At the r2SCAN level, a Mg(Hf)-H(i) pair in monoclinic hafnia (P2_1/c) (charge state -1) (remark: such values missed their lab check, which had only other elements) shows an initial-state Hf 4f core-level binding energy shift relative to the pristine crystal for an atom 2.9 Å from the defect center of -0.32 eV, an initial-state Hf 4f core-level binding energy shift relative to the pristine crystal for an atom 3.1 Å from the defect center of -0.10 eV, an initial-state Hf 4f core-level binding energy shift relative to the pristine crystal for an atom 3.3 Å from the defect center of -0.09 eV and an initial-state Hf 4f core-level binding energy shift relative to the pristine crystal for an atom 3.6 Å from the defect center of -0.37 eV.